DFT results

Cd4Hg2Se3Te3 (No. 156) | r²SCAN+rVV10 | computed E_gap (HOMO-LUMO) 0.000 eV
Ti2Ga3 (110) surface (No. 83), slab thickness = 8.8 Å | PET-OMat-S (machine-learned potential) | specific surface energy 1.8 J m-2